| crystal | symmetry | case | method | remark | result |
|---|---|---|---|---|---|
| Rh (metallic rhodium) | Fm-3m | Ni substitutional (NiRh) | PBEsol on r2SCAN geometries | not checked against measurements | E_sol(Ni) vs. bulk Ni 0.27 eV |
| Gd-doped wurtzite Ga0.75Sc0.25N with Gd on 2.08% of cation sites | - | zero stress, one Ga35Sc12GdN48 special quasirandom structure (SQS), single-domain | PBEsol | not checked against measurements | C11 278 GPa; C12 134 GPa; C13 115 GPa; C33 246 GPa; C44 73 GPa |
| Ga-site W near the a-HfO2/a-InGa3Zn2O8 interface | - | 5.8 Å from interface 1 on the amorphous InGa3Zn2O8 side | HSE06 | one site in one model; shallow levels aren't counted; includes a wider rearrangement of the stack | most stable charge state over the full E_F range of the a-InGa3Zn2O8 bandgap 3 e |
| (0001) surface of AlN with three quarters of the outermost aluminum atoms bonded to OH and the remainder to H2O | - | band of the O-H stretch of hydrogen-bonded OH2 bonded to Al (the 4th highest in wavenumber of 6 such; one mode per cell), cell area 1.0 nm² | PBEsol | not checked against measurements; the slab has an unscreened polarization field | integrated IR absorption intensity per cell, polarised along the surface normal 4.1 km/mol |
| a (100) superlattice of rutile TiO2 and GeO2 | - | 7 and 1 cation planes in turn, stress-free, space group P2/m, the ideal rutile cell's axes | r2SCAN+rVV10 | this method missed its lab check; undoped rutile TiO2 comes out much too soft | soft-mode wavenumber along a 187 1/cm; b-axis soft-mode frequency 140 1/cm; c-axis soft-mode frequency 86 1/cm; soft-mode share of the a-axis lattice permittivity 0.73; ratio of the soft-mode dielectric strength to the ionic permittivity along b 0.16; soft-mode share of the c-axis lattice permittivity 0.10 |
| C49 titanium disilicide | Cmcm | - | RPBE | not checked against measurements | A_FS (sum of spin-up and spin-down) 12.9 Å⁻²; mean Fermi velocity v_F 4.73 ×10⁵ m/s; electronic density of states at the Fermi energy, N(E_F) 0.265 states/(eV atom) |
| P21/c HfO2 co-doped with 3.12% Ta on the cation sublattice and 1.56% N on the anion sublattice | - | zero pressure, one Hf31TaO63N SQS | HSE06 on r2SCAN+rVV10 geometries | not checked against measurements | calculated E_g (counting any defect levels) 5.1 eV |
| LaNi5P3 | Cmcm | r2SCAN structure, axes a < c < b | PBEsol + Boltzmann transport with a constant mean free path | the same calculation in r2SCAN missed its lab check | apparent carrier concentration from the magnitude of the mean Hall coefficient at 295 K 3.77 ×10²² cm⁻³; Hall mobility per nm of mean free path at 295 K 0.935 cm2/V·s |